DFT results

DFT-PBEsol predicts that Mo4Re (C2/m, monoclinic) has a N(E) within ~0.2 eV of E_F of 0.828 states/eV per atom.

DFT (r2SCAN) predicts that LiPd (P-6m2) has a N(E) within ~0.2 eV of E_F of 0.294 states/eV per atom and a mean magnitude of the group velocity on the Fermi surface of 7.954 10⁵ m/s.

RPBE gives the (110) surface of CsCl-type SiRu (Pm-3m) (4.1 Å film) a N(E) within ~0.2 eV of E_F of 0.758 states/eV per atom.

DFT (r2SCAN) gives the ordered W0.5Mo0.5Si2(100) surface (Cmmm, orthorhombic) (9.0 Å thick film) a N(E) within ~0.2 eV of E_F of 0.388 states/eV per atom.